Simulation summary

P1 Pt5 Tl1 (space group P4/mmm), neutral thallium-on-platinum antisite (TlPt) (11-fold site), 28-atom host supercell by r²SCAN -> maximum displacement of a host atom from its unrelaxed position 0.195 angstrom
Hf1 Pt4 Se10 (space group P-3m1), neutral native platinum interstitial (Pt_i), 45-atom host supercell by r2SCAN+D3(BJ) -> maximum displacement of a host atom from its unrelaxed position 0.226 angstrom
Al1 Ge2 O7 Y1 (space group C2), neutral native germanium interstitial (Ge_i), 33-atom host supercell by HSE -> maximum displacement of a host atom from its unrelaxed position 1.365 angstrom
C5 N1 Nb6 (space group P-31m), neutral native carbon interstitial (C_i), 36-atom host supercell by r²SCAN -> maximum displacement of a host atom from its unrelaxed position 0.351 angstrom